PET-OMat-S (machine-learned potential) run on Nb3MoRu2 (Cmmm) finished: K0 = 223 GPa
PET-OMAD-S (machine-learned potential) run on ordered Hf0.5Zr0.5Ag (#99) finished: K0 = 116 GPa
PBEsol run on Pd2RhIn3 (#164) finished: K0 = 151 GPa
HSE06 run on ScRhGaAl4 (P4/mmm) finished: K0 = 108 GPa